optPBE-vdW run on PoTeSe4 in C2 finished: conduction-band effective mass = 0.11 m_e
r²SCAN+D3(BJ)-ATM run on rhombohedral B5PAs3Sb in R3m finished: conduction-band effective mass = 0.31 m_e
r2SCAN run on MgCd4Se5 in I-4m2 finished: conduction-band effective mass = 0.13 m_e
r2SCAN run on SrSn4SeS4 in Imm2 finished: conduction-band effective mass = 0.17 m_e